- gas-phase ion-pair formation e⁻ + GaMe3(NH3) → GaMe3⁻ + NH3⁺ + e⁻: PBE0-D3(BJ)//ωB97X-D3(BJ) (remark: not checked against measurements) thermodynamic energy threshold E_thr at 0 K 10.81 eV
- gas-phase ion-pair formation e⁻ + Cu(CNMe) → Cu⁺ + CNMe⁻ (as loosely held pieces) + e⁻, CNMe: methyl isocyanide: CCSD(T)//ωB97X-D3(BJ) (remark: not checked against measurements) thermodynamic energy threshold E_thr at 0 K 8.74 eV
- a-InGaZnO4 at a low density of 5.24 g/cm³, O atom (bonded to 2 Ga and 1 Zn; 3.45 Å from the defect) at an O vacancy (charge +2; the missing O was bonded to 2 Ga and 1 Zn; nearest metals Ga at 1.8 Å, Ga at 2.0 Å, Zn at 2.3 Å, Zn at 3.0 Å and Zn at 3.7 Å): r2SCAN (remark: such values missed their lab check; a learned potential made the glass; includes a lasting rearrangement of the glass) C_Q(¹⁷O) -5.31 MHz, EFG tensor asymmetry 0.73
- gaseous AlHI2, name: hydridodiiodoaluminium: ωB97X-D3(BJ) stockholder (Hirshfeld) charge on Al 0.40 e, stockholder (Hirshfeld) charge on H -0.14 e, per-atom I Hirshfeld charge -0.13 e
- a single Ir adatom on hydroxylated monoclinic HfO2(-111), with 2.3 terminal OH and 2.3 bridging OH per nm², including any reaction with the surface: HSE06+D3(BJ)//r²SCAN+rVV10 (remark: the same calculation in r2SCAN+rVV10 missed its lab check; it reacts with the surface, and a lower structure may well be missing) E_bind vs. free atom (> 0 if bound) 3.32 eV
- clean Ru(0001), full inhibitor layer of (3-aminopropyl)triethoxysilane (bound by APTES → SiC9H22NO3* + ½ H2), 1.57 nm² supercell, coverage of 1.3 molecules/nm²: optB88-vdW//r²SCAN+rVV10 (remark: r2SCAN+rVV10 missed its lab check on layers' densities and losses) reaction energy per molecule, averaged over the layer -2.22 eV, re-adsorption reaction energy of the least strongly bound molecule -1.95 eV
- diamond cubic Si (space group Fd-3m), Co on Si's site, neutral, 1 unpaired electron: HSE06 (partly with r²SCAN force constants) + T-matrix and Boltzmann transport (remark: the same calculation in r2SCAN missed its lab check; leaves out scattering by the defect's spin or reorientation; rough, as it's largely extrapolated to long waves; rough, as its electronic state depends on the k-points) lattice thermal conductivity κ_L (300 K, 1e21 defects/cm³) 13.6 W/m-K
- a-InZnO (In:Zn = 1:1), In atom (bonded to 5 O; 2.72 Å from the defect) at interstitial H (charge -1; as a hydroxyl; nearest metals Zn at 2.4 Å, Zn at 2.5 Å, In at 2.5 Å, In at 2.6 Å and In at 2.7 Å): r2SCAN (remark: not checked against measurements; a learned potential made the glass; it may ionize in a larger cell; metals trap two of the electrons, and in HSE06 such forms are almost never as stable as charge +1; includes a lasting rearrangement of the glass; without the cell's charged background, about 0.2 eV higher per unit of positive charge; with the core hole its sign may differ) ΔE_B(In 1s, initial state) with respect to the pristine-film In average 0.01 eV, initial-state chemical shift of the In 1s XPS binding energy from the same atom's defect-free value -0.28 eV
- one Al atom on suspended single-layer 1H-WSe2 with two adjacent Se2 double vacancies, each an empty column, where the adatom comes to rest: r²SCAN+rVV10 (remark: this method missed its lab check) atom–sheet distance, measured from the sheet's mid-plane 1.93 Å
- α-Al2O3(0001), hydroxylated, 15.3 bridging OH groups/nm², reaction O-H* + Al(OiPr)3 → O-Al(OiPr)2* + iPrOH (first ligand exchange), 1.37 nm² supercell: r²SCAN+rVV10 QTAIM (Bader) charge of the reacting Al atom at the transition state 2.58 e
- gaseous OCH3⁻, singlet, anion of: methoxy radical: ωB97X-D3(BJ) zero-point energy E_ZP 0.971 eV, lowest harmonic wavenumber ν̃_min 1165 cm-1, ω_max (harmonic) 2660 cm-1
- monoclinic ZrO2 (space group P2_1/c), Zr-site Ag, global-minimum configuration found for each charge state: DD-r²SCAN (remark: not checked against measurements) lowest eigenvalue of the elastic dipole tensor in charge state -1, with the Fermi level at the VBM (positive for lattice expansion) -1.1 eV, intermediate principal double-force moment of the defect (elastic dipole, positive = expansive), charge -1, Fermi level at the top of the valence band 3.7 eV, highest elastic dipole principal value for the defect with charge -1, Fermi level at the top of the valence band (expansion positive) 9.8 eV
- clean Ta(110), ordered monolayer of the thiol C6H6S (R-SH → RS* + ½ H2, R = phenyl): BEEF-vdW on rev-vdW-DF2 geometries (remark: not checked against measurements; a small difference, which magnifies errors) differential reaction energy per molecule from 4.35 to 5.21 molecules/nm² (negative = favorable) -0.7 eV
- gas-phase reaction GeMe3(NHMe) → GeHMe3 + HN=CH2: transition-state theory on ωB97M-V//PBE0-D3(BJ) (remark: not checked against measurements) lg(k∞/s⁻¹) at T = 200 °C -22.6, lg(k∞/s⁻¹) at T = 300 °C -16.4, lg(k∞/s⁻¹) at T = 400 °C -12.1
- a-InGaO (In:Ga = 1:1), In atom (neighbours O at 2.05, 2.09, 2.16, 2.22 and 2.23 Å; nearest metal In at 3.29 Å; 1.92 Å from the defect) at an O vacancy (charge +2; the missing O was bonded to 3 In; nearest metals In at 1.9 Å, In at 2.3 Å, In at 2.4 Å, In at 3.1 Å and Ga at 3.2 Å): LAK on r²SCAN geometries (remark: such values missed their lab check, which had only other elements; a learned potential made the glass) ¹¹⁵In C_Q 96 MHz, EFG tensor asymmetry 0.78
- reaction Cu(hfac)2(g) + 4 AlH3(N(CH3)3)(g) → CuAl2(s) + 2 AlH2(hfac)(g) + 4 N(CH3)3(g) + 4 H2(g), hfac: hexafluoroacetylacetonate: ωB97M(2) with measured sublimation enthalpies and rev-vdW-DF2's formation energy of the solid (remark: the same calculation in ωB97M-V missed its lab check) Δ_rH(298 K) -2.90 eV